GaAs (F-43m) with Zn on 3.12% of the Ga sites (6.9×10²⁰ cm⁻³), periodic array of neutral dopants, at the undoped r2SCAN lattice, no spin-orbit coupling / r²SCAN (remark: not checked against measurements) / shift of the valence band maximum on doping, referenced to the host atomic cores: 0.076 eV / remaining spectral weight at the top of the valence band: 98 % / zinc character of the valence band edge: 1.8 % / CBM energy of the doped crystal relative to the pristine CBM, after alignment at the host cores: 0.062 eV / band-unfolding weight of the CBM state: 97 % / Zn character of the CBM: 0.5 %
In+Ta co-substituted Hf0.5Zr0.5O2 with the tetragonal P42/nmc structure (cation-site fractions: 6.25% In, 6.25% Ta), zero stress, one Hf14Zr14In2Ta2O64 special quasirandom structure (SQS) / HSE06 on r2SCAN+rVV10 geometries (remark: the same calculation in r2SCAN+rVV10 missed its lab check) / energy above the polar orthorhombic phase (Pca2_1): 51.1 meV per formula unit
gas-phase dissociative electron attachment e⁻ + Hthd → (CH3)3CCCHC(O)C(CH3)3 + OH⁻, parent molecule: 2,2,6,6-tetramethyl-3,5-heptanedione (enol) / PBE0-D3(BJ)//ωB97X-D3(BJ) (remark: not checked against measurements) / thermodynamic energy threshold E_thr at 0 K: 3.52 eV
the gas-phase reaction RhCp(C2H4)(CO) → RhCp(C2H4) + CO / a collision-limit estimate on PBE0-D3(BJ) (remark: not checked against measurements) / maximum possible log10 k∞ at 200 °C, k∞ in s⁻¹: -6.3 / maximum possible log10 k∞ at 300 °C, k∞ in s⁻¹: -2.1 / maximum possible log10 k∞ at 400 °C, k∞ in s⁻¹: 0.9
free pair of neutral sodium and magnesium atoms, lowest electronic state found, relative to the separated-atom limit / scalar-relativistic ωB97M-V (remark: not checked against measurements) / interatomic potential energy U(r) at r = 0.35 Å: 907.1 eV / interatomic potential energy U(r) at r = 0.4 Å: 645.6 eV / interatomic potential energy U(r) at r = 0.45 Å: 475.8 eV / interatomic potential energy U(r) at r = 0.5 Å: 363.1 eV / interatomic potential energy U(r) at r = 0.6 Å: 234.4 eV / interatomic potential energy U(r) at r = 0.7 Å: 156.1 eV
gallium(III) phosphide, zinc at an interstitial site, defects of charge +2 at 1 × 10²⁰ cm⁻³, no scattering by free electrons or holes / HSE06 (partly with r2SCAN force constants) + T-matrix and Boltzmann transport (remark: the same calculation in r2SCAN missed its lab check on dopants that give free carriers; the defect's scattering is probably a little low) / phonon thermal conductivity kph at 300 K for a Casimir length of 20 nm: 5.94 W/mK / phonon thermal conductivity kph at 300 K for a Casimir length of 100 nm: 12.1 W/mK / phonon thermal conductivity kph at 300 K for a Casimir length of 1000 nm: 23.1 W/mK
a-InGaZnO (In:Ga:Zn = 5:1:3), O atom (bonded to 3 In and 1 Ga; 3.39 Å from the defect) at an O vacancy holding two H (charge +2; as one H on metal and a hydroxyl; the missing O was bonded to 3 In and 1 Zn; nearest metals In at 2.1 Å, In at 2.1 Å, In at 2.6 Å, Zn at 2.7 Å and In at 3.6 Å) / LAK on r2SCAN geometries (remark: such values missed their lab check; a learned potential made the glass; includes a lasting rearrangement of the glass) / ¹⁷O quadrupolar coupling constant C_Q: 2.83 MHz
sphalerite-structure Al0.75Sc0.25N:La (2.08 at.% of cations), zero stress, one Al35Sc12LaN48 special quasirandom structure (SQS) / r2SCAN+rVV10 / Q_Bader(Al), mean: 2.48 e / Q_Bader(Sc), mean: 1.86 e / Q_Bader(La), mean: 1.75 e / Q_Bader(N), mean: -2.31 e
the gas-phase dissociative ionization e⁻ + ZrCl(OH)2 → ZrCl(OH)⁺ + OH + 2 e⁻ / ωB97M-V//ωB97X-D3(BJ) (remark: not checked against measurements) / thermodynamic energy threshold E_thr at 0 K: 12.35 eV
amorphous In-Ga-Zn oxide (In:Ga:Zn = 5:1:6), O atom (bonded to 3 Zn at 1.90 to 1.98 Å), defect-free, quenched sample 3 / LAK on r2SCAN geometries (remark: such values missed their lab check; a learned potential made the glass) / ¹⁷O quadrupolar coupling constant C_Q: 2.51 MHz
HfO2 (polar orthorhombic Pca2₁) doped with Ca on 3.12% of the cation sublattice and charge-balanced by vacancies on 1.56% of O sites, (111)-oriented film at +3% epitaxial strain, biaxial, one Hf31CaO63 special quasirandom structure, uniform switching through the Pbcm phase, oxygen ions passing through the cation planes / HSE06 on r2SCAN+rVV10 geometries (remark: not checked against measurements) / energy barrier for polarization reversal: 196.5 meV per formula unit
amorphous Al2O3 with 7.2 OH per nm², tricarbonyl(trimethylenemethane)ruthenium adsorbed on a full inhibitor layer of ethanol (bound by EtOH + OH* → C2H5O* + H2O; 5.4 per nm²), 1.11 nm² cell / r2SCAN+rVV10 (remark: not checked against measurements; one patch of a glass that a learned potential made; the slab has a lower form) / energy change on adsorption of the intact molecule (negative if bound): -0.57 eV
amorphous InGaZnO4 quenched at 270 K/ps, O atom (bonded to 1 In and 2 Ga; 3.86 Å from the defect) at interstitial H (charge -1; as a hydroxyl; nearest metals Ga at 2.5 Å, In at 2.7 Å, Zn at 3.0 Å, In at 3.4 Å and In at 3.5 Å) / r²SCAN (remark: such values missed their lab check; a learned potential made the glass; it may ionize in a larger cell; metals trap two of the electrons, and in HSE06 such forms are almost never as stable as charge +1) / ¹⁷O quadrupolar coupling constant C_Q: 4.96 MHz / η (EFG): 0.53
scandium trialuminide [Pm-3m], free-standing (100) nanofilm (thickness 3.06 nm), 15 atomic planes, both outermost planes Al, [011] transport at 300 K / RPBE on rescaled r2SCAN geometries (remark: not checked against measurements) / ballistic-limit G/W (chemical potential shift Δμ = -0.2 eV): 20.7 G₀/nm / ballistic-limit G/W (chemical potential shift Δμ = -0.1 eV): 20.2 G₀/nm / ballistic-limit G/W (chemical potential shift Δμ = +0.1 eV): 19.5 G₀/nm / ballistic-limit G/W (chemical potential shift Δμ = +0.2 eV): 19.4 G₀/nm
first intermediate in the aqueous cleavage of the Ge-Si bond of Ge(SiH3)(OH)2-SiH3 (a cluster model of SiGe) by water (helped by NH3), 3 further explicit waters, etchant at 1 mol/L, associative path; at this point: adduct / B3LYP-D4/C-PCM / internuclear distance of the scissile Ge–Si bond to the leaving group: 2.401 Å
amorphous SiO2 with 4.1×10¹⁴ OH/cm², reaction [C4H10O3P]* + Ru(PhEt)(Et-chd) → [C4H10O3P]Ru(PhEt)* + Et-chd (Ru(PhEt)(Et-chd) = (1-ethyl-1,4-cyclohexadiene)(ethylbenzene)ruthenium) at a full inhibitor layer of butylphosphonic acid (bound by BuPO3H2 + OH* → PC4H10O3* + H2O; 3.4 per nm²), 1.45 nm² supercell, gas pressure 10 Pa / transition-state theory on r2SCAN+rVV10 (remark: not checked against measurements; no saddle was found; one patch of a glass that a learned potential made; the products lie above the transition state; the slab has a lower form; with estimated vibrations) / lg(r_net / s⁻¹) per site, competing pathways excluded, T = 150 °C: -30.0 / lg(r_net / s⁻¹) per site, competing pathways excluded, T = 250 °C: -23.4 / lg(r_net / s⁻¹) per site, competing pathways excluded, T = 350 °C: -19.0
the reaction CO* → C* + O* on Ir(111) precovered with 3.9 CH per nm², 1.03 nm² cell / rev-vdW-DF2 (remark: not checked against measurements) / ΔEr (each adsorbed species calculated separately): 1.67 eV
ZnO:In (P63mc, [In] = 2.6×10²¹ cm⁻³, 6.25% of Zn sites), periodic charge-neutral doping, pristine r2SCAN lattice constants, SOC not included / HSE06 on r2SCAN geometries (remark: not checked against measurements) / carrier group velocity at the Fermi surface divided by that of the pristine host band, corrected for the array's zone folding: 1.01 / band-unfolding weight on the Fermi surface: 87 % / contribution of indium orbitals to the band on the Fermi surface (FS): 15 % / percentage contribution of the replaced atom to the undoped band at the Fermi level: 2.7 %
bcc W(100) under a thin melt-quenched TiN layer, layer of 44 atoms per nm², mean of 2 samples, 161 Å² surface cell / PBEsol+SOC + Boltzmann transport (remark: the same calculation in r2SCAN missed its lab check; a learned potential made the layer; the bare face reconstructs in this cell; so thin a layer can crystallize, which makes the result depend on the cell; a lower electronic state was found but not used) / diffusivity of surface scattering, 1 - p (0 if perfectly specular): 0.720 / thickness-normalised excess resistivity Δρ·d for one surface of a thick film: 14.55 μΩ cm nm
surface reaction CCCHO_ads → CHCC_ads + O_ads on single-crystal Mo(111) / harmonic transition-state theory on optB88-vdW//rev-vdW-DF2 (remark: the same calculation in rev-vdW-DF2 missed its lab check on barriers) / log10 of the rate constant of the forward reaction in s⁻¹ at 200 °C: 9.0 / log10 of the rate constant of the forward reaction in s⁻¹ at 300 °C: 9.7 / log10 of the rate constant of the forward reaction in s⁻¹ at 400 °C: 10.3 / log10 of the backward rate constant in site⁻¹ s⁻¹ at 300 °C and unit coverages: 0.6
the reaction MoONCl2* → MoONCl* + Cl* on Mo/N-terminated β-Mo2N(001) / optB88-vdW//rev-vdW-DF2 (remark: this method puts whole depositions too far uphill) / ΔEr (each adsorbed species calculated separately): -0.02 eV
Al0.67Sc0.33N in the sodium chloride structure with Mg occupying 8.33% of the cation positions and O occupying 8.33% of the anion positions, zero stress, one Al28Sc16Mg4N44O4 special quasirandom structure (SQS) / r2SCAN+rVV10 / effective coordination of Al atoms: 5.8 / average bond length of Al: 2.069 Å / effective coordination of Sc atoms: 5.9 / average bond length of Sc: 2.159 Å / effective coordination of Mg atoms: 5.9 / average bond length of Mg: 2.141 Å
gas-phase reaction SnH3(NEtMe) → SnH2 + HNEtMe / PBE0-D3(BJ) (remark: not checked against measurements) / enthalpy of activation, ΔH‡, at T = 298 K for one step: 171.2 kJ mol⁻¹ / one-step activation entropy at 298 K and 1 bar: 1 J/(mol K)
fluorinated rutile SnO2(110), with 9.3 F per nm², ligand transfer F* + SiCl4 → Cl* + SiFCl3, which hands Cl to a top Sn atom (originally bonded to 5 O and 1 F), 1.29 nm² cell / rev-vdW-DF2//r2SCAN+rVV10 (remark: not checked against measurements; sensitive to the slab's thickness) / adsorption energy E_ads prior to reaction, with negative values for exothermic adsorption: -0.34 eV / ΔE_rxn (separated reactants → separated products): -0.73 eV / reaction energy from the separated reactants to the adsorbed products, before desorption: -1.06 eV / E_des(product): 0.33 eV